GLLB-SC predicts that CdZn5Se4Te2 (P31m, #157) (under biaxial strain of -1.6% in the (0001) plane) has a CBM effective mass of 0.11 m0.
GFN1-xTB (tight binding) gives ZrSi5C6 (P-4m2) (remark: doubtful) a CBM effective mass of 1.09 m0.
DFT-PBEsol gives Ba3SrGe2O6 (P-3m1, #164) (under biaxial strain of -1% in the (10-10) plane) a CBM effective mass of 0.73 m0.
DFT (LDA) gives C3H3BrN2Se3 (P21/m, #11) a CBM effective mass of 1.64 m0.
hybrid DFT (HSE06) predicts that Y6MoO12 (R-3, #148) (remark: doubtful) has a CBM effective mass of 3.65 m0.
hybrid DFT (HSE06) predicts that CaAgTeF (P4/nmm, #129) (ε_[001] = -0.5%, uniaxial) has a CBM effective mass of 0.24 m0.
DFT (LDA) gives GaO (P41212) a CBM effective mass of 0.78 m0.
DFT-PBEsol gives rhombohedral Al4C3 (R-3m, #166) (+3.38% shear deformation between [0001] and [11-20]) a CBM effective mass of 0.36 m0.
mBJ gives Hf2SnSiO8 (Cmm2) a CBM effective mass of 0.61 m0.
r²SCAN+D3(BJ) predicts that TiCl2 (Fmm2) (remark: doubtful) has a CBM effective mass of 1.15 m0.
optB88-vdW gives W2MoSe6 (P-6m2, #187) (at 1.5 GPa) (remark: doubtful) a CBM effective mass of 0.59 m0.
DFT-PBEsol predicts that In2Al3P5 (R3m, #160) has a CBM effective mass of 0.35 m0.
DFT (r2SCAN) predicts that orthorhombic antiperovskite Sr3SiO (under biaxial strain of -2.4% in the (001) plane) has a CBM effective mass of 0.17 m0.
LMBJ gives SrPbSn2O6 (P4/nbm, #125) a CBM effective mass of 0.46 m0.
r²SCAN+D3(BJ) predicts that C10H7N3 (P-1, #2) (under biaxial strain of +1.2% in the (010) plane) (remark: doubtful) has a CBM effective mass of 7.98 m0.
hybrid DFT (HSE06) gives Sr2BiSbO6 (R-3, #148) (at 12 GPa) (remark: doubtful) a CBM effective mass of 0.79 m0.